Computed values

| compound | symmetry | system | theory | remark | result | lab value |
|---|---|---|---|---|---|---|
| Ce3AlC | Pm-3m | - | r2SCAN | - | cell volume per atom 24.8 Å³/atom | - |
| scandium vanadium oxide ScVO$_{3}$ | Pnma, No. 62 | - | the filling of voids (a learned potential's choice of filling) | - | lithium uptake in atoms per formula unit 0.5 | - |
| Ga$_{2}$SiSe | I$\bar{4}$2d, No. 122 | - | a search for surface states (r2SCAN) | - | calculated extension of empty surface states into the gap from the conduction band edge 0.25 eV; calculated energy by which filled surface states extend into the bandgap 0.02 eV; calculated energy range of the band gap covered by surface states 0.27 eV | - |
| palladium boride Pd$_{3}$B | Pnma, No. 62 | - | r2SCAN | - | calculated energy gap 0.00 eV | band gap 0 eV (metallic, no gap) |
| zinc gallium selenide Zn$_{3}$Ga$_{2}$Se$_{6}$ | C2, No. 5 | - | r2SCAN | - | cell volume per atom 23.7 Å³/atom | - |
| ordered In$_{0.75}$Al$_{0.25}$As | P$\bar{4}$3m, No. 215 | (210) surface | r2SCAN+rVV10 | - | surface formation energy 0.98 J m⁻² | - |
| TaBSe | R$\bar{3}$m, No. 166 | scheme: MBD-FI, parts: layers | HSE06+TS (on r2SCAN+D4's structures) | - | exfoliation energy from HSE06 with the Tkatchenko–Scheffler correction 42.8 meV Å⁻² | - |
| rutile titanium dioxide | - | - | r2SCANh | - | calculated min. direct gap 3.10 eV; ρ 4.29 g/cm³; E$_{hull}$ (compound itself excluded from the hull) 15 meV atom⁻¹ | smallest direct gap 3.2 eV (rutile), density 4.17 g/cm³ (rutile, given as specific gravity) |
| samarium thorium nitride SmTh$_{3}$N$_{4}$ | R$\bar{3}$m, No. 166 | - | r2SCAN | 4f moments left out | magnetic moment 0.00 μB/atom | - |
| iron aluminum germanide FeAlGe | I4mm, No. 107 | - | r2SCAN | - | G-modulus 84 GPa; Young modulus 209 GPa | - |
| Ta$_{3}$TeI$_{6}$Br | Cm, No. 8 | - | HSE06+D3 | - | E$_{f}$ -0.60 eV per atom | - |
| Na2AgP | Cmcm | (310) surface | r2SCAN+rVV10 | - | surface formation energy 0.71 J m⁻² | - |
| Au5Sn2 | C2/c | - | r2SCAN | - | ρ 14.01 g/cm³; E$_{hull}$ (compound itself excluded from the hull) 33 meV atom⁻¹; cohesive energy per atom 3.42 eV per atom; electronic density of states at the Fermi level N(E$_{F}$) 0.29 per eV per atom | - |
| ordered BeSn$_{0.5}$Si$_{0.5}$As$_{2}$ | I$\bar{4}$, No. 82 | - | HSE06 | - | calculated min. direct gap 1.67 eV; calculated band gap including spin-orbit coupling 1.18 eV | - |
| nickel vanadium oxide Ni$_{2}$V$_{4}$O$_{9}$ | P$\bar{3}$c1, No. 165 | - | HSE06 | - | cell volume per atom 9.9 Å³/atom | - |
| Ti$_{8}$C$_{2}$N$_{3}$ | C2/m, No. 12 | - | r2SCAN | - | G-modulus 111 GPa; Young modulus 278 GPa | - |
| Ti$_{4}$VSiSb$_{2}$ | I4/mcm, No. 140 | - | r2SCAN+rVV10 | - | ρ 6.37 g/cm³; E$_{hull}$ (compound itself excluded from the hull) -12 meV atom⁻¹; cohesive energy per atom 5.05 eV per atom; electronic density of states at the Fermi level N(E$_{F}$) 0.80 per eV per atom | - |
| Ag$_{2}$HgGeTe$_{2}$S$_{2}$ | C2, No. 5 | Y$_\text{Ge}$ | the study of a defect (r2SCAN+rVV10, against HSE06's band edges) | - | defect formation energy for a midgap Fermi level, minimized over the allowed atomic chemical potentials 2.32 eV | - |
| intermetallic NiRuGa$_{2}$ | P4/mmm, No. 123 | (111) surface, spin polarisation off | r2SCAN | - | work function Φ 4.89 eV | - |
| two-layer pseudowollastonite (calcium metasilicate) | C2/c, No. 15 | ion: Cu, by: interstitial, directions: 1 | a search for hops corrected in HSE06 (with a learned potential, which alone relaxed some or all structures) | - | copper interstitial migration energy along the most favorable pathway (HSE06) 0.8 eV | - |
| Li$_{3}$Mg$_{5}$GeSb$_{3}$ | R3m, No. 160 | - | G0W0 with spin-orbit coupling | - | calculated energy gap 1.36 eV | - |
| intermetallic Pt$_{8}$Pb | C2/m, No. 12 | spin polarisation off | r2SCAN | - | E$_{f}$ -0.01 eV per atom | - |
| intermetallic Mo$_{8}$Ga$_{41}$ | R$\bar{3}$, No. 148 | - | revTPSS | - | E$_{f}$ -0.17 eV per atom | - |
| iron cobalt silicide FeCoSi$_{2}$ | P2$_{1}$, No. 4 | - | r2SCAN | - | bulk modulus K 233 GPa | - |
| rhombohedral bismuth ferrite | - | - | r2SCAN+U | - | magnetic moment 0.00 μB/atom | BiFeO3 (perovskite): saturation moment per atom 0.01 μB (in a saturating field, 5 K, weak ferromagnetism of canted antiferromagnet, epitaxial film, SQUID magnetometry) |
| strontium niobium oxide Sr$_{2}$NbO$_{4}$ | I4/mmm, No. 139 | - | r2SCAN+rVV10 | - | ρ 5.44 g/cm³; E$_{hull}$ (compound itself excluded from the hull) 22 meV atom⁻¹; cohesive energy per atom 6.25 eV per atom; electronic density of states at the Fermi level N(E$_{F}$) 0.23 per eV per atom | - |
| magnesium mercury sulfide Mg$_{2}$HgS$_{3}$ | Cmc2$_{1}$, No. 36 | (110) surface | HSE06, as a correction to r2SCAN+rVV10 | - | ionization energy of the lowest-energy surface (HSE06) 7.02 eV; electron affinity (EA) from the HSE06 hybrid functional 3.99 eV | - |
| Cs$_{2}$Ga$_{3}$(As$_{3}$O$_{10}$)(AsO$_{4}$)$_{2}$ | C2/c, No. 15 | spin polarisation off | r2SCAN+rVV10 | - | cell volume per atom 15.1 Å³/atom | - |
| zirconium oxide Zr$_{6}$O | P$\bar{3}$1m, No. 162 | - | PBEsol | - | G-modulus 53 GPa; Young modulus 138 GPa | - |
| ordered CdSn$_{0.5}$Ge$_{0.5}$N$_{2}$ | Pmn2$_{1}$, No. 31 | - | r2SCAN | - | cell volume per atom 14.3 Å³/atom | - |
| intermetallic Gd$_{3}$Ni$_{2}$Ga$_{9}$ | Immm, No. 71 | - | r2SCAN | the magnetic order is undecided | largest atom-resolved magnetic moment 7.16 Bohr magnetons; saturation magnetic polarisation J$_{s}$ 0.00 T; abs(P(E$_{F}$)) 0.00 %; energetic preference for ferromagnetism over the lowest-lying alternative ordering -2 meV per magnetic atom | - |
| Li2ReBr6 | C2/m | - | HSE06 | - | calculated energy gap 2.72 eV | - |